DFT results

| Formula | Symmetry | System | Method | Remark | Result | experiment |
|---|---|---|---|---|---|---|
| ScCo3Al4 | Im-3m, #229 | - | MS-B86bl | - | cell volume per atom 13.5 A^3/atom | - |
| stannite Cu2ZnSiTe4 | - | at 3 GPa | LAK | - | calculated energy gap 0.79 eV | Cu2ZnSiTe4 (stannite, I-42m) at ambient pressure: band gap = 1.47 eV (300 K, direct) |
| Ba3HfZrTiO9 | P3m1, #156 | (0001) biaxial strain, ε = -1% | optB88-vdW | - | elastic strain energy 3.084 meV/atom; average in-plane stress (σxx + σyy)/2 (tensile > 0) -3.501 GPa | - |
| GaAlBAs3 | Imm2, #44 | - | PBEsol | - | directional harmonic mean hole mass ⟨1/mh*⟩⁻¹ 0.173 mₑ; G_VRH 52.28 GPa; E_Hill 130.4 GPa; Poisson's ratio (Voigt–Reuss–Hill average) 0.247; empirically predicted hardness HV 7.895 GPa | - |
| ZrTi2Te6 | P-31m | - | rVV10 | - | incompressibility 33 GPa | - |
| YTiInAl | P4mm, #99 | - | PBEsol | not the ground state | ΔHf -0.29 eV/atom | - |
| In4NP2As | Pm, #6 | - | MACE-MPA-0 (machine-learned potential) | - | ΔHf -0.10 eV/atom | - |
| palmierite-type Ba3Nb2O8 | - | (10-10) biaxial strain, ε = -3% | SevenNet-0 (machine-learned potential) | - | elastic strain energy 13.70 meV/atom; average in-plane stress (σxx + σyy)/2 (tensile > 0) -4.095 GPa | - |
| Ag3TaSSe3 | R3m, #160 | (0001) biaxial strain, ε = -2.25% | PBEsol | - | εs 6.0 | - |
| Ca2S3O3 | C2, #5 | - | r2SCAN+D3(BJ)-ATM | doubtful | orientationally averaged electronic relative permittivity εr,∞ 5.585; mean long-wavelength refractive index 2.363 | - |
| CdBi4Sb4Se | R3m, #160 | lattice fixed to that of CdIn4Sb4Se | vdW-DF3-opt2 | - | DOS within ~0.2 eV of EF 0.522 states/eV per atom | - |
| CsRbLi4P2 | Pmm2, #25 | - | rVV10+SOC | - | calculated energy gap 0.71 eV | - |
| BaSrLaHfO6 | Cm, #8 | - | MACE-MPA-0 (machine-learned potential) | - | ΔHf -3.15 eV/atom | - |
| MgZn3Se2Te2 | P3m1, #156 | at 4 GPa | PBEsol | - | cell volume per atom 24.6 A^3/atom | - |
| TiTe2 | P63mc, #186 | (0001) biaxial strain, ε = +4.5% | HSE06+D3(BJ) | without LO-TO splitting | top zone-centre optical mode 287 cm^-1 | - |
| Ni2GaSi | P63/mmc, #194 | - | vdW-DF2 | - | DOS within ~0.2 eV of EF 0.354 states/eV per atom | - |
| Ca2Ti2SnO8 | C2/m, #12 | - | HSE06 | - | a 11.27 angstrom; length of lattice vector b 6.084 angstrom; lattice constant c 5.231 angstrom; crystallographic density Dx 4.199 g/cm3; average nearest-neighbor distance ⟨dNN⟩ 2.005 angstrom; lattice parameter β (conventional cell) 111.3 ° | - |
| Ca2Pd2Ag | Immm, #71 | - | HSE06 | - | DOS within ~0.2 eV of EF 0.263 states/eV per atom | - |
| La3FeSb | P4mm | - | r2SCAN | doubtful; without LO-TO splitting | top zone-centre optical mode 158 cm^-1 | - |
| Ca2Ag3La | P4/mmm | - | LDA | - | DOS within ~0.2 eV of EF 0.806 states/eV per atom | - |
| ScSbO3 | C2/m, #12 | - | HSE06 | - | calculated smallest direct gap 4.204 eV | - |
| YZr2Au | P4mm, #99 | lattice fixed to that of YZr2Ni | HISS+SOC | - | calculated energy gap 0.00 eV | - |
| TiMnCoGe | F-43m, #216 | - | RPA@r2SCAN | - | ΔHf -0.41 eV/atom | - |
| RhNiP | P-62m, #189 | - | HSE06 | doubtful: the k-mesh, or the interpolation on it, may be too coarse | DOS within ~0.2 eV of EF 0.289 states/eV per atom | - |
| Ga3AlP2N2 | Pmm2, #25 | - | HSE06 | - | calculated energy gap 0.39 eV | - |
| VMo3 | Fm-3m, #225 | - | PBEsol+SOC | - | DOS within ~0.2 eV of EF 0.532 states/eV per atom; ⟨vF⟩ 6.262 10⁵ m/s | - |
| Sr6SeSTe4 | C2/m, #12 | - | rMS-RPBEl | - | directional harmonic mean hole mass ⟨1/mh*⟩⁻¹ 0.441 mₑ | - |
| Mo5W | Cmmm, #65 | - | PET-OMat-S (machine-learned potential) | - | frequency of the highest optical mode at Γ in the computed cell 242.7 cm^-1 | - |
| Hf3Rh6ZnGa2 | Immm, #71 | - | PET-MAD-S 1.6 (machine-learned potential) | doubtful: the cell is unstable against strain in DFT | G_VRH 45.64 GPa; E_Hill 126.2 GPa; Poisson's ratio (Voigt–Reuss–Hill average) 0.383; longitudinal wave velocity of the polycrystalline aggregate 4.419 km s⁻¹; isotropic aggregate VS 1.926 km s⁻¹; θD from the mean sound velocity 261.0 K | - |
| Sr3ZnMg3Si2 | P-62m | - | PBEsol | without LO-TO splitting | top zone-centre optical mode 227 cm^-1 | - |
| CrGeF6 | R-3, #148 | - | PBEsol | - | crystallographic density Dx 3.671 g/cm3; average nearest-neighbor distance ⟨dNN⟩ 1.869 angstrom; a 5.282 angstrom; lattice constant c 13.40 angstrom; average Cr-site bond length (4 nearest neighbors) 2.021 angstrom | - |
| NbMo3Se8 | P-6m2, #187 | - | HSE06+D3(BJ) | without LO-TO splitting | top zone-centre optical mode 370 cm^-1 | - |